Computed values

Within HSE12s, the WTaAs3 (100) surface (space group C2/m) (5.5 Å thick) (remark: doubtful: it includes the strain energy of another functional's geometry) is found to have a surface formation energy of 0.7 J m⁻².